Calculated properties

[HSE06, on r²SCAN's cells] Sr2Fe(CN)2 [Ibam]: pressure derivative of the energy gap calculated with HSE06 = -1.0 meV per GPa, HSE06 hydrostatic gap deformation potential ∂Eg/∂ln V = 0.11 eV
[HSE06, on r²SCAN's cells] LiBC4N4 [P-43m]: pressure derivative of the energy gap calculated with HSE06 = -23 meV per GPa, HSE06 hydrostatic gap deformation potential ∂Eg/∂ln V = 0.73 eV
[HSE06, on r²SCAN's cells] Rb2CN2 [C2/m]: pressure derivative of the energy gap calculated with HSE06 = 169 meV per GPa, HSE06 hydrostatic gap deformation potential ∂Eg/∂ln V = -4.94 eV